{"compound": "Tc3C", "space_group": "P-6m2", "system": "slab: large", "method": "r2SCAN meta-GGA", "r2SCAN-calculated ΔΔE_ads(N − O) [eV]": -0.30}
{"compound": "monoclinic Ni4B3", "system": "slab: large", "method": "r2SCAN meta-GGA", "remark": "+0.32 eV and −0.03 eV on other faces", "r2SCAN-calculated ΔΔE_ads(N − O) [eV]": -0.16}